Computed values

(110) MgO/BeO superlattice in the rock-salt structure, 5 and 1 cation planes in turn, stress-free, space group Pm, pseudocubic axes a ≤ b
functional: DFT (PBEsol)
remark: the same calculation in r2SCAN+rVV10 missed its lab check
polar soft-mode frequency ω_SM along a: 374 cm⁻¹
frequency of the soft mode polarized along b: 374 cm⁻¹
frequency of the soft mode polarized along c: 358 cm⁻¹
proportion of the ionic dielectric response along a arising from the soft phonon: 0.15
fraction of the b-axis ionic permittivity due to the soft mode: 0.15
fractional soft-mode contribution to ε_ion along c: 0.49